Task: estimate the r2SCAN+U+rVV10 result for RbMgTiBr6 (C2/c).
Answer: average partial charge on rubidium by Bader partitioning 0.87 e, average partial charge on magnesium by Bader partitioning 1.71 e, average partial charge on titanium by Bader partitioning 1.82 e and average partial charge on bromine by Bader partitioning -0.73 e

Task: estimate the r²SCAN result for ScCoGa4 (Cmcm).
Answer: average partial charge on scandium by Bader partitioning 1.54 e, average partial charge on cobalt by Bader partitioning -0.76 e and average partial charge on gallium by Bader partitioning -0.19 e

Task: estimate the r²SCAN result for In3Ga12Sn (P4/mmm).
Answer: average partial charge on indium by Bader partitioning 0.20 e, average partial charge on gallium by Bader partitioning -0.05 e and average partial charge on tin by Bader partitioning 0.05 e

Task: estimate the r²SCAN result for KMnHfS3 (Cmcm).
Answer: average partial charge on potassium by Bader partitioning 0.84 e, average partial charge on manganese by Bader partitioning 0.98 e, average partial charge on hafnium by Bader partitioning 2.05 e and average partial charge on sulfur by Bader partitioning -1.29 e